DFT results

Crystal & Symmetry & System & Method & Remark & Result & measured \\
\hline
TaMoCo₂ & #11 & - & DFT-r2SCAN & - & mean distance from the Mo site to its 7 nearest neighbours 2.580 Å & - \\
strontium iron niobate (Sr₂FeNbO₆) & #12 & +2.4% uniaxial deformation along [010] & r²SCAN+rVV10 & not the ground state & volume 13 Å³ per atom & - \\
Ba₂RuFeO₆ & #225 & - & rev-vdW-DF2+U+SOC & - & density of states within about 0.2 eV of the Fermi level 0.476 states/eV per atom; largest spin moment on one atom 4.157 μB; largest orbital moment on one atom, in size 0.038 μB & - \\
HfTa₂C & #65 & +1% uniaxial deformation along [100] & DFT (LDA) & - & density of states within about 0.2 eV of the Fermi level 0.510 states/eV per atom; mean Fermi velocity 4.087 10⁵ m/s & - \\
RuRh₃Al₄ & #123 & - & MACE-MPA-0 (machine-learned potential) & - & volume 14 Å³ per atom & - \\
ZrFeSb & #186 & - & SevenNet-0 (machine-learned potential) & - & volume 18 Å³ per atom & - \\
NaAuC₂ & #123 & (001) plane strained biaxially by +1% & DFT-HSE06 & - & calculated smallest direct gap 2.243 eV; energy relative to the unstrained cell 0.562 meV/atom; mean in-plane stress, positive in tension 0.470 GPa & - \\
Sn₆CO₂ & #162 & - & DFT-r2SCAN & - & density of states within about 0.2 eV of the Fermi level 0.344 states/eV per atom & - \\
W₄Ru₂CoCu & #38 & -1% uniaxial deformation along [001] & DFT-PBEsol & - & density of states within about 0.2 eV of the Fermi level 0.715 states/eV per atom; uniaxial stress, positive in tension -2.982 GPa & - \\
Gd2Rh3Al & R-3m & at 7.5 GPa & rVV10+U & - & density of states within about 0.2 eV of the Fermi level 0.453 states/eV per atom; spin polarisation near the Fermi level 12.99 %; largest spin moment on one atom 7.129 μB & - \\
YPt₂Al & #194 & - & DFT-r2SCAN & - & calculated band gap 0.0 eV & - \\
LaCeCu₂Si₂ & #164 & - & DFT-HSE06 & - & net magnetic moment 0.2 μB per atom & - \\
Al₅RhPt₂ & #156 & - & r²SCAN-L & doubtful: it includes the strain energy of another functional's geometry & formation energy -0.4 eV per atom & - \\
Ba₂CuPd₃Zn₄ & #21 & under uniaxial strain of +2% in the [100] direction, other dimensions fixed & DFT-r2SCAN & - & mean distance to the nearest neighbour 2.718 Å; shortest distance from Pd to its first shell of neighbours 2.553 Å; longest distance from Pd to its first shell of neighbours 2.584 Å & - \\
Ce2Se2BrCl & P-4m2 & -2% uniaxial strain along [001] & DFT-PBEsol & - & volume 24 Å³ per atom & - \\
nickel (Ni) & #223 & - & PET-OMat-S (machine-learned potential) & doubtful: the cell is unstable against strain in DFT & elastic constant C11 377.2 GPa; elastic constant C12 104.6 GPa; elastic constant C44 -24.73 GPa & - \\
Sr4Zr3O10 & I4/mmm & - & rigid-ion Morse (force field) & - & volume 15 Å³ per atom & - \\
Ga₂AlAs₃ & #119 & - & PET-OMat-S (machine-learned potential) & - & volume 24 Å³ per atom & - \\
rutile vanadium(IV) oxide & #136 & +3% uniaxial deformation along [110] & DFT-HSE06 & - & largest spin moment on one atom 1.048 μB & - \\
CuInOTe & #129 & - & MACE-MPA-0 (machine-learned potential) & - & formation energy -0.7 eV per atom & - \\
magnesium metasilicate ilmenite & - & (112̄0) plane strained biaxially by +3% & DFT (LDA) & - & onset of strong absorption (10 per μm) 6.589 eV; reflectance at 589 nm 8.487 %; refractive index at 589 nm 1.822; extinction coefficient at 589 nm 0.000; refractive index at 193 nm 2.120; extinction coefficient at 193 nm 0.134 & unstrained MgSiO3 (enstatite (orthorhombic)): refractive index 1.65 (at 589 nm, single value) \\
MnCr3Co & I4mm & - & DFT-PBEsol & - & formation energy 0.1 eV per atom & - \\
silver tetrachloroaurate (AgAuCl₄) & #12 & +4.5% uniaxial deformation along [001] & GW (G0W0@PBE) & - & calculated band gap 2.6 eV & - \\
TcCuF₆ & #148 & ε_biax = +1.5% in the (0001) plane, all other strains zero & SevenNet-0 (machine-learned potential) & - & energy relative to the unstrained cell 0.550 meV/atom; mean in-plane stress, positive in tension 0.405 GPa & - \\
Ti₃Ir₂NiZn₂Si & #38 & - & SevenNet-l3i5 (machine-learned potential) & without LO-TO splitting & highest zone-center phonon frequency 358 cm⁻¹ & - \\
LaPd₃Ge & #74 & - & DFT-PBEsol & without LO-TO splitting & highest zone-center phonon frequency 285 cm⁻¹ & - \\
InPt₅Pd₂ & #139 & - & DFT-HSE06 & - & formation energy -0.3 eV per atom & - \\
KIn2TiCl6 & R3 & - & WC & - & net magnetic moment 0.1 μB per atom & - \\
Li2Mn2SnO6 & Cmce & - & PBE+U & - & volume 12 Å³ per atom & - \\
Ca₃Ir₂O₆ & #167 & - & MACE-MPA-0 (machine-learned potential) & without LO-TO splitting & highest zone-center phonon frequency 526 cm⁻¹ & - \\
CaCdOS & #186 & +1% uniaxial deformation along [0001] & MN12-SX & - & calculated smallest direct gap 2.651 eV & - \\
W3Mo3Ni2 & P4mm & - & DFT-HSE06 & - & formation energy 0.3 eV per atom & - \\